DFT results

crystal; case; functional; remark; result
InGaZnO4 (amorphous); "Zn atom (bonded to 5 O; 3.98 Å from the defect) at interstitial H (charge -1; as a hydroxyl; nearest metals In at 2.5 Å, Ga at 2.6 Å, Ga at 2.7 Å, In at 2.8 Å and Ga at 2.9 Å)"; LAK on r2SCAN geometries; "such values missed their lab check; a learned potential made the glass; metals trap two of the electrons, and in HSE06 such forms are almost never as stable as charge +1; the sign means little, as η is near 1"; electric quadrupole interaction constant C_Q(⁶⁷Zn) 40.8 MHz
α-cristobalite SiO2(101) with 4.9 single silanols per nm², then modified (added HCl: 3.7 per nm²); recoil ejection of HCl from the surface, kick along the outward normal to the group HCl as a whole, which has no covalent bonds to the surface and whose Cl is outermost, 1.63 nm² cell at 0 K, one trajectory after a recoil of 0.7592 eV; r2SCAN molecular dynamics; -; "kinetic energy of HCl along the surface normal at t = 26.8 fs 0.66 eV; kinetic energy of HCl along the surface normal at t = 55.3 fs 0.51 eV; kinetic energy of HCl along the surface normal at t = 86.8 fs 0.38 eV; kinetic energy of HCl along the surface normal at t = 124.3 fs 0.28 eV; kinetic energy of HCl along the surface normal at t = 169.3 fs 0.20 eV; kinetic energy of HCl along the surface normal at t = 221.8 fs 0.14 eV"
CH3CNHCH adsorbed on Ru(10-15); -; rev-vdW-DF2; some starts fell apart, so it may be short-lived; "Bader charge on the adsorbate (net) -0.46 e; work function shift on adsorption at 1 adsorbate per 1.35 nm² -0.53 eV; highest harmonic vibrational frequency of the adsorbate 3340 cm-1"